Computed values

lutetium palladium silicide (LuPd2Si2) in I4/mmm, r2SCAN-relaxed structure
functional: LAK + Boltzmann transport with a constant mean free path
remark: the same calculation in r2SCAN missed its lab check
apparent carrier density from the size of the mean Hall coefficient at 295 K: 10.5 ×10²² cm⁻³
Hall mobility at 295 K per nm of mean free path: 0.537 cm²/(V s)

one added water molecule (whole or as two hydroxyls) in amorphous In-Zn oxide (In:Zn = 1:3), at a site beside a void where it rests at charge 0 as two hydroxyls, with O bonded to Zn at 1.95 Å, In at 2.12 Å, and O bonded to Zn at 1.94 Å, Zn at 2.03 Å, In at 2.24 Å, Fermi level at the conduction band minimum, against water vapour
functional: hybrid DFT (HSE06)
remark: a learned potential made the glass; not checked against measurements, and a related check on crystals missed; without dispersion; one site in one model
formation energy (charge 0): -0.53 eV